Computed values

With r2SCAN+rVV10, we obtain for a shorted capacitor of polar (Pca21) Hf0.5Zr0.5O2 (001) on Ti-ended TiN(111) and under Ta-ended TaN(111) (8 cation planes thick, ordered alloy, rock-salt TiN and rock-salt TaN strained to fit the film, abrupt single-domain model, polarization counted from cubic fluorite, polarized away from the top interface) (remark: not checked against measurements; an electrode reconstructed; the film became distorted at an interface) a P_z(film center)/P_z(bulk) of 89 %.
Calculations on a shorted MIM capacitor with a wurtzite GaN(0001) layer and LaNiO3(001) electrodes (LaO termination) (single domain, 8 cation planes thick, cubic perovskite LaNiO3 strained to the film's lattice) with r2SCAN+rVV10 (remark: not checked against measurements; an electrode reconstructed; an interface reacted) yield a P_z(film center)/P_z(bulk) of 98 %.
With r2SCAN+rVV10, we obtain for a TiN(001)/P4mm-KNbO3(001)/TiN(001) capacitor under short-circuit boundary conditions (16 cation planes thick, ending in NbO2 below and KO above, rock-salt TiN strained to fit the film, started as one domain, polarized away from the top interface) (remark: not checked against measurements; the electrode is strained by up to 6.0%; carriers spilled into the film in r2SCAN+rVV10, so barriers and fields reflect a pinned band edge, not the interface) a P_z(film center)/P_z(bulk) of 95 %.